Crystal; Space group; Case; Functional; Remark; Result
thermal atomic layer deposition of Mo₃Si from MoO₂Br₂ followed by SiH₂Cl₂ on the Si-terminated Mo₃Si(110) surface; -; doses: 10 Pa for 2 s then 100 Pa for 10 s, with 5 s purges; a mean-field microkinetic model on r²SCAN+rVV10//rev-vdW-DF2 (worse than guessing on published processes); "this model missed its lab check; some by-products' volatility is assumed; saturation is unsure, as dense layers rebuild the surface; no growth of Mo3Si, with solid SiO2 favoured; that may be false, as this functional puts deposition too far uphill"; "net Mo growth per cycle at 200 °C 0.00 atoms/nm²; net Si growth per cycle at 200 °C 0.00 atoms/nm²; net Mo growth per cycle at 300 °C 0.00 atoms/nm²; net Si growth per cycle at 300 °C 0.00 atoms/nm²; net Mo growth per cycle at 400 °C 0.00 atoms/nm²; net Si growth per cycle at 400 °C 0.00 atoms/nm²"
Pd2As; Cmc21; r2SCAN structure, axes a < c < b; r²SCAN + SOC + Boltzmann transport with a constant relaxation time; the same calculation in r2SCAN missed its lab check on Hall coefficients for a constant mean free path; "ordinary Hall coefficient R_0 at 295 K in a weak field parallel to a (negative for electron-like carriers) -12.1 ×10⁻¹⁰ m³/C; ordinary R_H at 295 K (H ∥ b, low-field limit, negative if electron-like) 1.20 ×10⁻¹⁰ m³/C; low-field ordinary Hall coefficient R_H at 295 K for B ∥ c 1.74 ×10⁻¹⁰ m³/C; direction-averaged ordinary low-field Hall coefficient R_H at 295 K (negative for electrons) -3.06 ×10⁻¹⁰ m³/C"
the gas-phase dissociative electron attachment e⁻ + SeO3 → SeO2⁻ + O; -; -; ωB97M-V//ωB97X-D3(BJ); not checked against measurements; 0 K thermochemical limit for the reaction -0.01 eV
a-SiO₂ with a surface OH coverage of 4.1 per nm²; -; reaction O-H* + LaCp3 → O-La(C5H5)2* + CpH (LaCp3 = tris(cyclopentadienyl)lanthanum), 1.45 nm² periodic slab model; r²SCAN+rVV10; "not checked against measurements; one patch of a glass that a learned potential made; the slab has a lower form"; "final-state energy with products adsorbed, relative to reactants at infinite separation -1.57 eV; overall reaction energy, separated reactants to separated products -0.90 eV; energy cost of desorbing the volatile by-product 0.67 eV"